Calculated properties

Pb4Ga4GeS12 (space group P-421c), +3.6% biaxial strain in the (001) plane by DFT-r2SCAN (remark: without LO-TO splitting) => highest optical phonon frequency at Γ 384 cm^-1
Ru2Pt4CoCu (space group C222) by MACE-MPA-0 (machine-learned potential) => lowest q = 0 optical phonon frequency ν_opt (minus sign if imaginary) 71.15 cm^-1